{"compound": "Pd2AuBi", "space_group": "Fm-3m, cubic", "system": "(110)-oriented surface, 9.3-Å-thick slab", "method": "r2SCAN+SOC", "surface energy [J/m²]": 0.73}
{"compound": "Sc3RuPd2", "space_group": "P4/mmm, tetragonal", "system": "(110)-oriented surface, 9.1-Å-thick slab", "method": "r2SCAN", "work function [eV]": 3.91}
{"compound": "BeSiSb2", "space_group": "I-42d, tetragonal", "system": "Ga_Si, 1 out of 8", "method": "PET-OMat-S (machine-learned potential)", "substitution energy [eV]": -0.32}
{"compound": "HfTiGe4", "space_group": "C2/m, monoclinic", "method": "r2SCAN", "lattice constant a [Å]": 9.621, "lattice constant b [Å]": 3.167, "lattice constant c [Å]": 7.184}
{"compound": "BaMg2S3", "space_group": "Immm, orthorhombic", "method": "HSE06", "calculated smallest direct gap [eV]": 3.321, "hole mass (harmonic mean over directions) [m_e]": 0.503}
{"compound": "InGa3Se3S", "system": "Vac_Se (q = 0) (next to 3 Ga) in a sheet, 48-atom supercell, referenced to the pure elements", "method": "PBEsol", "formation energy [eV]": 2.81}
{"compound": "Hf10PtSb5", "space_group": "C2, monoclinic", "system": "Vac_Hf (q = 0) (6-fold site), cell size N_atoms = 32", "method": "r2SCAN+SOC", "density of states within about 0.4 eV of the Fermi level [states/eV per atom]": 0.650}
{"compound": "Fe2Co4PdPt5", "space_group": "Cm, monoclinic", "method": "EAM (force field)", "remark": "doubtful: the cell and its end members may not have kept one structure", "energy of mixing from FeCo2Pd3 and FeCo2Pt3 in the P3m1 structure [meV/atom]": -3.877}
{"compound": "TaNiB", "space_group": "Cmcm", "method": "HSE06", "density of states within about 0.2 eV of the Fermi level [states/eV per atom]": 0.220}
{"compound": "PdPtSn", "space_group": "P-62m, hexagonal", "system": "Al_Sn (next to 6 Pd and 3 Pt), 1 out of 9", "method": "r2SCAN+SOC", "density of states within about 0.4 eV of the Fermi level [states/eV per atom]": 0.261}
{"compound": "Mo4Rh2AlNi", "space_group": "P4/mmm, tetragonal", "method": "r2SCAN+rVV10", "remark": "doubtful: it includes the strain energy of another functional's geometry", "energy of mixing from Mo2RhAl and Mo2RhNi in the P4/mmm structure [meV/atom]": -7.231}
{"compound": "Mg5Sc4", "space_group": "I4/mmm, tetragonal", "method": "r2SCAN", "lattice constant a [Å]": 9.426, "lattice constant c [Å]": 4.764}